Sn₃SbAs₂ [I4/mmm, #139], (1 1 2) facet by r²SCAN+rVV10 -> work function 4.44 eV